Compound, Symmetry, Method, Result
Ta2Fe3Co intermetallic, No. 194, DFT (r2SCAN), enthalpy of formation -0.09 eV per atom
calcite calcium carbonate, No. 167, DD-r²SCANH, calculated band gap 9.66 eV